First-principles data

Task: estimate the HSE06@PBE result for trigonal Si$_3$P$_4$ (#159).
Answer: computed electronic band gap 1.35 eV

Task: estimate the PBE result for a 2D sheet of HfPtS$_2$Te$_2$ (remark: doubtful).
Answer: mean density of states in a window of roughly ±0.2 eV centred on E$_F$ 0.271 states/eV per atom

Q: What does r²SCAN give for Nb4W3Mo (Pm) (-1.5% biaxial strain in the (001) plane)?
A: The mean density of states in a window of roughly ±0.2 eV centred on E$_F$ is 0.594 states/eV per atom, the E$_{strain}$ is 6.170 meV atom⁻¹ and the mean biaxial stress (tension positive) is -4.020 GPa.

Q: What does PBE give for cubic Ta$_6$Ni$_6$C (tantalum nickel carbide) (#227)?
A: The max. atomic spin moment m$_s$ is 0.000 μB.

Q: What does MACE-MPA-0 (machine-learned potential) give for tetragonal HfZr$_2$N$_3$ (hafnium zirconium nitride) (#139)?
A: The elastic stiffness constant C$_{44}$ is 104.0 GPa, the Poisson's ratio from the Hill-averaged bulk and shear moduli is 0.288, the longitudinal sound speed in the polycrystalline material is 6.807 km/s, the polycrystalline shear wave velocity is 3.714 km/s and the θ$_D$ from the mean sound velocity is 537.9 K.

Q: What does HSE06@PBE give for rhombohedral CdPtH$_6$ (cadmium platinum hydride) (#148) (external pressure of 1.5 GPa)?
A: The computed smallest valence-to-conduction band gap at the same k-point is 3.209 eV.

Task: estimate the SCAN result for cubic Na$_4$Br$_3$Cl (#221) ((001)-plane biaxial strain: -1%).
Answer: V/N 24.1 Å³/atom

Task: estimate the rigid-ion Morse (force field) result for orthorhombic SrCaTi$_2$O$_6$ (strontium calcium titanium oxide) (#65) ((001)-plane biaxial strain: -2%).
Answer: V/N 11.5 Å³/atom